First-principles data

Crystal & Space group & Theory & Remark & net magnetic moment μ [Bohr magnetons per atom] \\
\hline
Br2 Pd1 Se6 & P-1, No. 2 & optB86b-vdW & - & 0.00 \\
Na1 O4 Pd3 & Pm-3n, No. 223 & r²SCAN & - & 0.00 \\
Cd1 Sb1 Y1 & P4/nmm, No. 129 & r²SCAN & - & 0.00 \\
KZr2Te3 & P-6m2 & r²SCAN & the magnetic order is undecided & 0.18 \\
Fe1 Se1 Si1 & Pmn2₁, No. 31 & r²SCAN & - & 0.00 \\
CuGaAl & F-43m & r²SCAN & - & 0.00 \\
Br3 Ca1 I1 Sr1 & P2₁, No. 4 & r2SCAN+rVV10 & - & 0.00 \\
double perovskite Pb₂MgTeO₆ & R-3, No. 148 & r²SCAN & - & 0.00 \\
Be2 Ni3 Y1 & P6/mmm, No. 191 & r2SCAN+rVV10 & - & 0.00 \\
LuIr3Be2 & P6/mmm & r²SCAN & - & 0.00 \\
Ca1 Po6 Te2 & P4/nmm, No. 129 & r²SCAN & - & 0.00 \\
Hg2 O8 S1 Te2 & C2/c, No. 15 & HSE06 & - & 0.00 \\